First-principles data

Q: What does PBEsol give for a rutile-type TiO2–SnO2 superlattice with (110) interfaces (2 and 2 cation planes in turn, stress-free, space group P-1, the ideal rutile cell's axes a ≤ b) (remark: the same calculation in r2SCAN+rVV10 missed its lab check; undoped rutile TiO2 comes out much too soft)?
A: The soft-mode frequency along a is 216 cm-1, the soft-mode frequency along b is 216 cm-1, the soft-mode frequency along c is 81 cm-1, the soft-mode share of the ionic permittivity along a is 0.28, the soft-mode share of the ionic permittivity along b is 0.41 and the soft-mode share of the ionic permittivity along c is 0.35.

Task: estimate the PBEsol result for the RP-type layered perovskite Ba3Ti2O7 (stress-free, space group Fmm2, the ideal Ruddlesden-Popper cell's axes a ≤ b) (remark: the same calculation in r2SCAN+rVV10 missed its lab check; functionals disagree on how polar it is; the cell is polar, so this may be a frozen ferroelectric's response).
Answer: soft-mode frequency along a 146 cm-1, soft-mode frequency along b 146 cm-1, soft-mode frequency along c 136 cm-1, soft-mode share of the ionic permittivity along a 0.52, soft-mode share of the ionic permittivity along b 0.52 and soft-mode share of the ionic permittivity along c 0.10